## Cu4SnTe4 (P-1)
r2SCAN+rVV10 results
volume per atom: 24.6 Å^3/atom